Computed values

Li2AgGeF8 (space group Cmmm) by r²SCAN -> m*_DOS (electrons) 20 m_e, CB effective density of states at 300 K 2.2e+21 cm⁻³, energy separation to the next conduction band of the same spin 3.63 eV, hole effective mass m_p* 3.7 m_e, hole DOS effective mass 15 m_e, VB effective density of states at 300 K 1.4e+21 cm⁻³
ZrMnLa2S6 (space group P21/c, monoclinic) by r²SCAN -> 3p-projected electron count per S site in the occupied bands 4.8, centre of gravity of the occupied S 3p states with respect to the top of the valence band -2.63 eV
YAgIn (space group P63/mmc) by r²SCAN -> 5p-projected electron count per In site in the occupied bands 2.6, barycentre of the filled part of the In 5p band referenced to the Fermi energy -2.10 eV
AgZr2Sc6 (space group P-62m, hexagonal) by r²SCAN -> enthalpy of formation -0.04 eV per atom
TiAl2Sr3O8 (space group P-3m1, trigonal) by r²SCAN shifted to the HSE06 gap -> direct optical absorption onset E_onset at 1 μm⁻¹ 4.16 eV, computed offset of the absorption onset above the band gap 0.13 eV, direct optical absorption onset E_onset at 10 μm⁻¹ 5.06 eV, direct contribution to the absorption coefficient at 589 nm 0.00 per μm, η_max of an ideal 0.5 μm thick solar cell (direct transitions only) 0.0 %
NiTbC2 (space group Amm2, orthorhombic) by r²SCAN -> modulus of elasticity in shear 105 GPa, Young's modulus 261 GPa, Poisson's ratio ν 0.24, theoretical density 8.24 g/cc, bulk modulus −V(∂P/∂V) 161 GPa, A^U 0.36
C12H16N3O2 (space group C2/c) by r²SCAN+rVV10 -> 2p-projected electron count per N site in the occupied bands 2.9, centre of gravity of the occupied N 2p states with respect to the top of the valence band -6.19 eV
NpY3K3Se8 (space group R-3m, rhombohedral) by r²SCAN+rVV10 -> average volume per atom 30.4 A^3/atom